First-principles data

methylated amorphous SiO2 (a model of SiOCH), with 2.8 Si-CH3 and 1.4 OH per nm², RuO4 adsorbed on a full inhibitor layer of butyltrihydroxysilane (bound by Si(nBu)(OH)3 → SiC4H11O3* + H*; 2.8 per nm²), less one molecule per cell,, 1.45 nm² cell by optB88-vdW//r²SCAN+rVV10 (remark: not checked against measurements; one patch of a glass that a learned potential made; the slab may have a lower form) -> molecular adsorption energy (negative if bound) -0.84 eV